[r²SCAN] (1 0 1) LaY(AsO4)2 surface (space group I-4), Y-terminated, with O beneath, from the bulk band edges: conduction band minimum below the vacuum level = 1.75 eV
[HSE06] AgTeO3 (space group P21/m), oxygen vacancy (V(O)), 4f site at (0.26, 0.06, 0.72): (2−/0) thermodynamic transition level above the valence band edge = 1.80 eV, (2−/0) thermodynamic transition level below the conduction band edge = 0.89 eV
[r2SCAN+rVV10] (0 1 0) Y5Fe2Te2 surface (space group Cmcm), terminated by 2 Y, with Fe beneath: E_vac − EF = 2.78 eV
[r²SCAN] (0001) ZnIrF6 surface (space group R-3), terminated by 3 F, with Ir beneath, from the bulk band edges: conduction band minimum below the vacuum level = 7.98 eV
[r²SCAN] kyawthuite (bismuth antimonate): ΔEf = -1.52 eV atom⁻¹
[HSE06] (10-10) Na3La9O3(BO3)8 surface (space group P-62m), terminated by a half-occupied layer of O, with 2 La beneath, from the bulk band edges: ionization potential = 6.93 eV
[r2SCAN with HSE06 band edges] Ba2InGaO5 (space group Imma), tin at the indium position (Sn(In)), optimal growth conditions for forming the defect: formation energy with the Fermi level at midgap = -0.47 eV
[DD-RSH-CAM] Mg3CdTe4 (space group P-43m), cadmium-on-tellurium antisite (Cd(Te)) (remark: further charges may be stable): 0–0 transition energy for hole capture starting from charge state +1 = 1.93 eV, structural relaxation energy after a defect of charge +1 captures a hole = 0.75 eV, peak emission energy Eem for hole capture at charge +1 (if radiative) = 1.18 eV, FWHM at 300 K of the luminescence from hole capture by a centre of charge +1 = 0.47 eV
[r²SCAN] MoSi2-type Zr2Pd, Pd–Zr exchange defect, charge: 0: site-exchange energy for two neighboring atoms = 2.12 eV
[r2SCAN+rVV10 with HSE06 band edges] AgCd2InS4 (space group I-42m), magnesium at the indium position (Mg(In)), optimal growth conditions for forming the defect: formation energy with the Fermi level at midgap = 0.62 eV
[r²SCAN] (1 1 0) Tl2AlF5 surface (space group Cmcm), terminated by a half-occupied layer of Tl, with 2 F beneath: surface energy = 0.10 J m⁻²
[r²SCAN] α-germanium, pair made of a substitutional boron impurity and fluorine in an interstitial position (B(Ge)–F(i)): (2−/0) thermodynamic transition level above the valence band edge = 0.42 eV
[r²SCAN] hafnium oxide (space group P21/c), oxygen-vacancy-assisted migration of oxygen-site nitrogen, monoclinic, q=+1: migration energy along [1 -1 0] = 2.29 eV, peak energy of the highest guest-atom jump = 2.26 eV, upper limit on E_mig for 3D diffusion = 2.39 eV
[r²SCAN] (1 0 0) YbPb surface (space group P4/mmm), terminated by a half-occupied layer of Yb, with Pb beneath: E_vac − EF = 2.97 eV
[r²SCAN] (1 0 -3) YTa3N6 surface (space group P21/m), N-terminated, with N and N beneath: surface relaxation Δz of the outer N atoms (relative to the slab center, outward positive) = -0.19 Å
[r2SCAN+rVV10 with HSE06 band edges] MgZnTe2 (space group P-4m2), tellurium-on-zinc antisite (Te(Zn)) (remark: further charges may be stable): FWHM at 300 K of the luminescence from hole capture by a centre of charge -2 = 0.31 eV